First-principles data

1. In4Al3Sb4As3 (Imm2), on the lattice of Ga4Al3Sb4As3: PBEsol mean electron effective mass 0.13 electron masses
2. Lu₂OS₂ (P2₁/c), pressure: 7.5 GPa: r2SCAN lattice constant a 7.919 Å, lattice constant b 6.646 Å, lattice constant c 6.611 Å, density 8.345 g/cm³, mean distance to the nearest neighbour 2.362 Å, shortest distance from Lu to its first shell of neighbours 2.163 Å